With DFT-PBEsol, we obtain for Al2GeSe in #122 a formation energy of -0.31 eV/atom. Calculations on VMo4Ge3 in I4/mcm with DFT-PBEsol yield a formation energy of -0.26 eV/atom. Calculations on CrV8W3 in #12 with DFT-HSE06 yield a formation energy of 0.05 eV/atom. With DFT-PBEsol, we obtain for MgSnSr in #62 a formation energy of -0.61 eV/atom. With DFT (LDA), we obtain for Ag5Cu3 in #25 (remark: doubtful: it includes the strain energy of another functional's geometry) a formation energy of 0.10 eV/atom. With DFT-PBEsol, we obtain for CsGaHg2Se4 in #23 a formation energy of -0.57 eV/atom. Calculations on La3PdPtGe2 in C2/c with SG4 (remark: doubtful: it includes the strain energy of another functional's geometry) yield a formation energy of -0.90 eV/atom. Calculations on ClCr2ISe2 in #25 with rVV10 yield a formation energy of -0.71 eV/atom. With PET-OMat-S (machine-learned potential), we obtain for CuNb16Pt in #65 a formation energy of -0.04 eV/atom. Calculations on La6CoSn2 in P-62m with PET-OMat-S (machine-learned potential) yield a formation energy of -0.45 eV/atom. Calculations on Ti3VAl2N2 in P3m1 with DFT-PBEsol yield a formation energy of -1.19 eV/atom. With PET-OMAD-S+D3(BJ) (machine-learned potential), we obtain for AuCaNSr in #63 a formation energy of -0.85 eV/atom. With DFT-HSE06, we obtain for AgCNO in #148 a formation energy of 0.38 eV/atom. Calculations on AgAl2SiSr in #44 with vdW-DF-C09 (remark: doubtful: it includes the strain energy of another functional's geometry) yield a formation energy of -0.39 eV/atom. Calculations on Ir2SnU2 in #127 with DFT-PBEsol yield a formation energy of -0.41 eV/atom. With DFT-PBEsol, we obtain for Pd5Pt3Zn3 in #8 a formation energy of -0.32 eV/atom.